[r2SCAN meta-GGA] CsRu2As2 [I4/mmm]: mean imaginary part of the interband dielectric function from 800 to 2500 nm = 7.4
[r2SCAN meta-GGA] SrHfZrIr2 [I-4m2]: mean imaginary part of the interband dielectric function from 800 to 2500 nm = 22
[r2SCAN meta-GGA] TaNiRhPd [Pmmm]: mean imaginary part of the interband dielectric function from 800 to 2500 nm = 24
[r2SCAN meta-GGA] Ta5Al3C [P63/mcm]: mean imaginary part of the interband dielectric function from 800 to 2500 nm = 39
[r2SCAN meta-GGA] VAlB [Cmcm]: mean imaginary part of the interband dielectric function from 800 to 2500 nm = 12
[r2SCAN meta-GGA] ScTaPt4 [C2/m]: mean imaginary part of the interband dielectric function from 800 to 2500 nm = 31
[r²SCAN+rVV10] La5AgTe4 [Immm]: mean imaginary part of the interband dielectric function from 800 to 2500 nm = 25
[r2SCAN meta-GGA] YSc2MgZn4 [R-3m]: mean imaginary part of the interband dielectric function from 800 to 2500 nm = 28
[r2SCAN meta-GGA] Y4RhSeS2 [P2/m]: mean imaginary part of the interband dielectric function from 800 to 2500 nm = 17
[r2SCAN meta-GGA] YAuGa2 [Cmcm]: mean imaginary part of the interband dielectric function from 800 to 2500 nm = 28
[r2SCAN meta-GGA] Pt4Cu5Al [P-1]: mean imaginary part of the interband dielectric function from 800 to 2500 nm = 27
[r²SCAN+rVV10] AgCuGe2Te4 [Fmm2]: mean imaginary part of the interband dielectric function from 800 to 2500 nm = 7.1
[r2SCAN meta-GGA] Pd4CuSn [C2/m]: mean imaginary part of the interband dielectric function from 800 to 2500 nm = 30
[r2SCAN meta-GGA] MoNi3P2 [Pmc21]: mean imaginary part of the interband dielectric function from 800 to 2500 nm = 39
[r2SCAN meta-GGA] Ta2GaSb3 [P-4m2]: mean imaginary part of the interband dielectric function from 800 to 2500 nm = 16
[r2SCAN meta-GGA] LaNi2Cu3 [P6/mmm]: mean imaginary part of the interband dielectric function from 800 to 2500 nm = 59
[r2SCAN meta-GGA] Tm6Ni2Sn [Immm]: mean imaginary part of the interband dielectric function from 800 to 2500 nm = 39
[r2SCAN meta-GGA] Sc4InAlN2 [P-6m2]: mean imaginary part of the interband dielectric function from 800 to 2500 nm = 19
[r2SCAN meta-GGA] alpha-ThNi2P2: mean imaginary part of the interband dielectric function from 800 to 2500 nm = 30
[r2SCAN meta-GGA] Ba2PdAl3 [P63/mmc]: mean imaginary part of the interband dielectric function from 800 to 2500 nm = 24
[r2SCAN meta-GGA] ordered RhGa0.2Al0.8 [P4/mmm]: mean imaginary part of the interband dielectric function from 800 to 2500 nm = 19
[r2SCAN meta-GGA] Hf2CuGe2 [C2/m]: mean imaginary part of the interband dielectric function from 800 to 2500 nm = 27
[r2SCAN meta-GGA] BaPtCuSb2 [P4/nmm]: mean imaginary part of the interband dielectric function from 800 to 2500 nm = 23
[r2SCAN meta-GGA] CoGa5 [I4/mcm]: mean imaginary part of the interband dielectric function from 800 to 2500 nm = 30